| compound | space group | method | result |
|---|---|---|---|
| Mg3GaBi2 | C2/m | r2SCAN+rVV10 | occupied Bi 6p band center relative to the Fermi level -2.58 eV |
| CaAg5Sn2 | Immm | r2SCAN | maximum ρλ over the transport axes 16.8 ×10⁻¹⁶ Ω m² |
| V2MnBaO8 | P-3 | r2SCAN+U | energy above the convex hull 5 meV per atom; calculated density 4.16 g cm⁻³ |
| cesium dibromoiodide (CsIBr2) | R-3m | r2SCAN+rVV10 | electron effective mass mn* (density of states) 1.5 m_0; Nc at room temperature 4.8e+19 per cm³; energy separation to the next conduction band 2.39 eV; hole effective mass mh* 2.8 m_0; valence-band density-of-states effective mass 5.3 m_0; effective DOS Nv (T = 300 K) 3.1e+20 per cm³ |